Computed values

With DFT-r2SCAN, we obtain for LaAu4Al8Si (I4/mmm) a ⟨V_Bader⟩(La) of 21.8 Å3, a ⟨V_Bader⟩(Au) of 36.9 Å3, a ⟨V_Bader⟩(Al) of 8.1 Å3 and a ⟨V_Bader⟩(Si) of 27.7 Å3.
With r2SCAN+rVV10, we obtain for C4H6Ag2F6O7S2 (P-1) an electron effective mass parallel to the layers of 0.93 m₀, an electron DOS mass mde of 2.2 m₀, an electron effective density of states (Nc) at room temperature of 8.2e+19 cm^-3, an energy separation to the next conduction band of 0.66 eV, a valence-band hole effective mass of 11 m₀ and an in-plane hole mass of 7.3 m₀.
With r2SCAN+rVV10, we obtain for Fr2 I6 La1 Li1 (Fm-3m) an energy offset between the first and second valence bands of 0.00 eV.
Calculations on Au1 Co1 Fe2 N1 (P4/mmm) with DFT-r2SCAN yield an imaginary dielectric function ε2 (interband only) at 0.5 eV of 42, an imaginary dielectric function ε2 (interband only) at 0.75 eV of 24, an imaginary dielectric function ε2 (interband only) at 1 eV of 26, an imaginary dielectric function ε2 (interband only) at 1.25 eV of 22, an imaginary dielectric function ε2 (interband only) at 1.5 eV of 20 and an imaginary dielectric function ε2 (interband only) at 2 eV of 17.
With r2SCAN+rVV10, we obtain for Ta(O2)F5 (Imm2) a hull distance of 80 meV per atom, a cohesive energy of 4.86 eV per atom, a D_calc of 4.22 g/cc and a formation energy with SOC of -2.551 eV per atom.
With DFT-r2SCAN, we obtain for C2 Ge1 V4 Zn1 (P-6m2) a modulus of rigidity (G) of 113 GPa, a Young's modulus of 280 GPa, a Poisson's ratio of 0.24, a D_calc of 6.43 g/cc, a bulk modulus (K) of 181 GPa and a universal elastic anisotropy index of 0.08.
With DFT-r2SCAN, we obtain for La2Pt6Si (P-3m1) an absorption cross section per unit volume of a small sphere in water from 400 to 700 nm of 13 μm²/μm³ and an absorption cross section per unit volume of a small sphere in water from 700 to 1350 nm of 5.0 μm²/μm³.
Calculations on Ga2 Mg1 Sc4 Zn1 (R-3m) with DFT-r2SCAN yield an elastic modulus c11 of 160 GPa, an elastic modulus c12 of 45.8 GPa, an elastic modulus c13 of 23.0 GPa, an elastic modulus c33 of 181 GPa, an elastic modulus c44 of 38.7 GPa and an elastic modulus c14 of -23.2 GPa.
With DFT-r2SCAN, we obtain for LuRuGe (Pnma) a Drude plasma frequency of 3.26 eV, a square root of the mean-square Fermi velocity of 3.02 ×10⁵ m/s, a product of resistivity and mean free path of 15.0 ×10⁻¹⁶ Ω m², an ωp,min of 2.27 eV, a highest plasma frequency ωp in any direction of 4.13 eV and a resistivity–mean free path product along the best axis of 10.1 ×10⁻¹⁶ Ω m².
Calculations on Cu1 Na1 Pb1 S2 (P2/c) with DFT-r2SCAN yield an atomic volume of 24.1 Å³ per atom.
Calculations on V3Mn2Al2 (R-3m) with DFT-r2SCAN yield an Al quadrupolar coupling constant CQ (absolute value) of 2.63 MHz and a highest NQR transition frequency for Al of 0.788 MHz.
Calculations on Sr2PdAu3Al4 (P-4m2) with DFT-r2SCAN (remark: metallic, and in good metals electrons carry most of the heat) yield an electronic thermal conductivity κe at room temperature estimated using the Wiedemann-Franz law of 29 W m-1 K-1, a Pugh's ductility index (B/G) of 2.92, a longitudinal sound velocity of 3.95 km/s, a transverse sound velocity of 1.91 km/s, an average sound velocity of 2.15 km/s, a Debye temperature TD of 232 K and a theoretical minimum κL of 0.57 W m-1 K-1.
With r2SCAN+rVV10, we obtain for Cr1 Te4 Ti1 (C2/m) a Vzz(Cr) of 1.77 ×10²¹ V/m², a Cr quadrupolar asymmetry parameter ηQ of 0.92, a Cr quadrupolar coupling constant CQ (absolute value) of 6.42 MHz, a highest NQR transition frequency for Cr of 3.63 MHz, a Vzz(Ti) of -2.25 ×10²¹ V/m² and a Ti quadrupolar asymmetry parameter ηQ of 0.18.
With DFT-r2SCAN, we obtain for Ni1 Pd1 Ti4 (P4/mmm) an unscreened Drude plasma energy of 4.09 eV, a minimum unscreened plasma energy over polarizations of 3.21 eV, a plasmonic quality factor −ε1/ε2 at 633 nm of 0.19, an opaque-surface solar absorptance α_sol of 39 %, a daylight transmittance of a 10 nm film of 19 % and an average interband ε₂ between 800 and 2500 nm of 42.
Calculations on TaO(AsO4) (Pnma) with DFT-r2SCAN yield a hydrostatic pressure coefficient of the energy gap of 24.4 meV/GPa, a calculated volume deformation potential of the band gap aV of -3.16 eV, a calculated dE_g^dir/d ln V of -3.16 eV and a bulk modulus (K) of 130 GPa.
With DFT-r2SCAN, we obtain for Au2 Pd1 Sc3 (P4/mmm) a calculated band gap with SOC of 0.00 eV.
Calculations on C12H10CuIN6 (P-1) with r2SCAN+rVV10 yield an atomic volume of 10.5 Å³ per atom.
With DFT-r2SCAN, we obtain for K2LiCoH6 (P-3m1) a Li quadrupolar coupling constant CQ (absolute value) of 0.327 MHz, a highest NQR transition frequency for Li of 0.163 MHz, a Vzz(Co) of 0.84 ×10²¹ V/m², a Co quadrupolar asymmetry parameter ηQ of 0.00, a Co quadrupolar coupling constant CQ (absolute value) of 8.49 MHz and a highest NQR transition frequency for Co of 1.82 MHz.
Calculations on Ba1 F6 Fe1 K1 (P312) with DFT-HSE06 yield a calculated energy gap of 5.46 eV.
Calculations on C20H14Cl2 (P21/c) with r2SCAN+rVV10 yield an electron effective mass me* along the b direction of 2.3 m₀, a conduction-band effective mass along c of 2.7 m₀ and a me* (⊥ bc) of 9.9 m₀.
With DFT-r2SCAN, we obtain for YAgZnAl (F-43m) an atomic volume of 18.9 Å³ per atom.
With DFT-r2SCAN, we obtain for Co8 Ni1 Zr3 (R3m) an enthalpy of formation of -0.17 eV per atom.
Calculations on Br4 K2 Zn1 (P21) with DFT-HSE06 yield a calculated smallest direct band-gap energy Eg,dir of 5.03 eV and a calculated band gap with SOC of 4.93 eV.
Calculations on Sc1 Y3 Zn8 (R3m) with DFT-r2SCAN yield a Zn–Zn nearest-neighbor distance of 2.66 Å, a distance between the nearest yttrium and zinc atoms of 3.07 Å and a distance between the nearest scandium and zinc atoms of 3.08 Å.
Calculations on Ga4 Hf2 Nb3 (P21/c) with DFT-r2SCAN yield a Fermi-level density of states g(EF) in the presence of SOC of 0.54 per eV per atom.
With DFT-r2SCAN, we obtain for AgBeF3 (C2/c) an energy offset between the first and second valence bands of 0.00 eV.
With r2SCAN+U, we obtain for Ca1 Cu2 F8 Ga1 (C2/m) a Cu quadrupolar coupling constant CQ (absolute value) of 48.5 MHz, a highest NQR transition frequency for Cu of 25.4 MHz, a Vzz(Ga) of 1.41 ×10²¹ V/m², a Ga quadrupolar asymmetry parameter ηQ of 0.20, a Ga quadrupolar coupling constant CQ (absolute value) of 5.83 MHz and a highest NQR transition frequency for Ga of 2.93 MHz.
Calculations on Am1 Rb1 S4 (P4/nbm) with DFT-HSE06 yield a calculated smallest direct band-gap energy Eg,dir of 1.48 eV.
With r2SCAN+rVV10, we obtain for P1 S3 Te1 Y1 (P-1) a S 3p orbital occupancy per atom of 4.6 and a VBM-referenced center of mass of the occupied S 3p partial DOS of -3.38 eV.
With DFT-r2SCAN, we obtain for Fe8 Sc3 Ti1 (R3m) a Drude plasma frequency of 3.23 eV, a square root of the mean-square Fermi velocity of 4.80 ×10⁵ m/s, a product of resistivity and mean free path of 24.3 ×10⁻¹⁶ Ω m², an ωp,min of 3.07 eV, a highest plasma frequency ωp in any direction of 3.31 eV and a resistivity–mean free path product along the best axis of 23.7 ×10⁻¹⁶ Ω m².
With r2SCAN+rVV10, we obtain for I3 La4 Sn2 (P-3m1) a Fermi-level density of states g(EF) in the presence of SOC of 0.33 per eV per atom.
With DFT-HSE06, we obtain for Co1 Pt2 Rb2 Se4 (C2/m) a calculated energy gap of 1.57 eV.